{"compound": "Ge4SeS3", "system": "nanosheet", "method": "hybrid DFT (HSE06)", "remark": "doubtful: it includes the strain energy of another functional's geometry", "E_mix (reference: GeSe and GeS sheets of the same type) [meV atom⁻¹]": 7.421}
{"compound": "Ge2SeS", "system": "nanosheet", "method": "DFT (r2SCAN)", "remark": "doubtful: it includes the strain energy of another functional's geometry", "E_mix (reference: GeSe and GeS sheets of the same type) [meV atom⁻¹]": 7.442}
{"compound": "Ge4Se3S", "system": "sheet", "method": "PET-OMAD-S (machine-learned potential)", "E_mix (reference: GeSe and GeS sheets of the same type) [meV atom⁻¹]": 3.484}